Calculations on LiScCo2Ga2 (Cmc21) with DFT (PBEsol) (remark: the magnetic order is undecided) yield a site magnetic moment (max.) of 0.75 μ_B, a J$_{s}$ of 0.19 T, an absolute DOS spin polarization at E$_{F}$ of 55 % and a lowest energy among non-FM spin configurations, referenced to FM of 2 meV per magnetic atom.
Calculations on Ba2FeOsO6 (Fm-3m) with DFT (PBE) yield a formation energy from the elements of -1.90 eV atom⁻¹.